Calculated properties

When an extra Ni atom in amorphous SiOₓ with x = 1.75 (charge +1 e, most stable site in each amorphous cell, cell-averaged) is calculated with r2SCAN (remark: this method missed its lab check; the glass is a bond-switching model), the nearest-neighbor distance of Ni is 1.97 angstrom.
When one Ni atom inserted into a silicon-rich a-SiN:H network containing 13% hydrogen (charge 0 e, most stable site in each amorphous cell, cell-averaged) is calculated with r2SCAN (remark: this method missed its lab check; the glass is a bond-switching model), the nearest-neighbor distance of Ni is 1.85 angstrom.
We ran r2SCAN on substitutional Ni on the Al site at a pure-edge threading dislocation (b = a) in AlN (space group P6₃mc, No. 186) (Burgers vector 1/3⟨11-20⟩, line along [0001], glide plane (1-100), core structure: 4 ring, one defect per 10.0 Å of line) and found that its nearest-neighbor distance of Ni at the dislocation core, charge state -1 is 1.89 angstrom, its q_Löwdin(Ni) at the dislocation core, defect charge q = -1 is 1.13 e, its Hirshfeld μ(Ni), core site, charge state -1 is 1.49 Bohr magnetons, its distance r from the core center, most stable site, charge state -1 is 2.8 angstrom and its excess Voronoi cell volume in the defect-free core at its preferred segregation site (charge state -1) is 12.4 %.